- SrSiN2 (space group Cmce): AFQMC on cohesion (with the RPA's size correction) E_coh (AFQMC) 5.397 eV/atom, ratio of the correlation contribution to the total cohesive energy 40 %
- LiCrGe2O6 (space group C2/c): r2SCAN+U enthalpy of formation -2.1 eV/atom